Calculated properties

Q: What does HSE06 on r²SCAN+rVV10 geometries give for NaTaO3 adopting a defect-pyrochlore lattice (under stress-free conditions) (remark: not checked against measurements; the defect-pyrochlore cell's phonons weren't tested)?
A: The relative phase energy E − E(perovskite) is 414.5 meV per formula unit.

Task: estimate the HSE06 on r²SCAN+rVV10 geometries result for 4H-type BiScO3 (under stress-free conditions) (remark: not checked against measurements; the 4H hexagonal cell's phonons weren't tested).
Answer: relative phase energy E − E(perovskite) 289.8 meV per formula unit